Calculated properties

| crystal | system | functional | remark | result |
|---|---|---|---|---|
| solid Mg(tmeda)(hfac)2 | C2/c molecular crystal with 2 formula units in the primitive unit cell | r²SCAN+rVV10//rev-vdW-DF2 | the same calculation in rev-vdW-DF2 missed its lab check on differences between like compounds; melting and decomposition are ignored | base-10 logarithm of the vapor pressure in Pa at 25 °C -4.9; base-10 logarithm of the vapor pressure in Pa at 50 °C -3.1; base-10 logarithm of the vapor pressure in Pa at 100 °C -0.2; base-10 logarithm of the vapor pressure in Pa at 150 °C 2.0; sublimation temperature at 1 Torr vapor pressure 426 K |
| solid Fe(C5H4Cl)2 (C5H4Cl has SMILES Clc1cc[cH-]c1) | molecular crystal, space group C2/c, 2 formula units per primitive cell | r²SCAN+rVV10//rev-vdW-DF2 | the same calculation in rev-vdW-DF2 missed its lab check on differences between like compounds; melting and decomposition are ignored | base-10 logarithm of the vapor pressure in Pa at 25 °C -1.6; base-10 logarithm of the vapor pressure in Pa at 50 °C -0.2; base-10 logarithm of the vapor pressure in Pa at 100 °C 1.9; base-10 logarithm of the vapor pressure in Pa at 150 °C 3.5; sublimation temperature at 1 Torr vapor pressure 379 K |
| solid Cu(C7H11N2)(C6H12) (C7H11N2 has SMILES CC([NH-])=CC1=NCCC1, C6H12 has SMILES C=CC(C)(C)C) | crystalline molecular solid of P212121 symmetry, 4 formula units per primitive unit cell | r²SCAN-D4//rev-vdW-DF2 | the same calculation in rev-vdW-DF2 missed its lab check on differences between like compounds; melting and decomposition are ignored; this method overstates metal-organics' vapor pressures, on average over tenfold | base-10 logarithm of the vapor pressure in Pa at 25 °C -0.9; base-10 logarithm of the vapor pressure in Pa at 75 °C 1.7; base-10 logarithm of the vapor pressure in Pa at 125 °C 3.6; base-10 logarithm of the vapor pressure in Pa at 175 °C 5.0; sublimation temperature at 1 Torr vapor pressure 359 K |
| solid C8H18S2Te (SMILES CC(C)(C)S[Te]SC(C)(C)C) | C2/c molecular crystal with 2 formula units in the primitive unit cell | r²SCAN+rVV10//rev-vdW-DF2 | the same calculation in rev-vdW-DF2 missed its lab check on differences between like compounds; melting and decomposition are ignored | base-10 logarithm of the vapor pressure in Pa at 25 °C -0.8; base-10 logarithm of the vapor pressure in Pa at 50 °C 0.6; base-10 logarithm of the vapor pressure in Pa at 100 °C 2.7; base-10 logarithm of the vapor pressure in Pa at 150 °C 4.3; sublimation temperature at 1 Torr vapor pressure 358 K |